DFT-LDA run on antipolar orthorhombic (Pbca) Hf0.5Zr0.5O2 with Ti on 6.25% of the cation sites, clamped to the polar phase's (001) plane at +1% biaxial strain, in its own lowest orientation, one quasi-random Hf15Zr15Ti2O64 cell (remark: not checked against measurements) finished: ΔE vs. polar Pca21 film = -16.7 meV per formula unit
ωB97M-V with measured sublimation enthalpies and rev-vdW-DF2's formation energy of the solid run on reaction Ti(N(CH3)2)3Cp(g) + 4 AlH3(N(CH3)3)(g) → Al3Ti(s) + AlCp(g) + 4 N(CH3)3(g) + 3 HN(CH3)2(g) + 9/2 H2(g) (remark: this method missed its lab check) finished: ΔHr at 298 K = 1.23 eV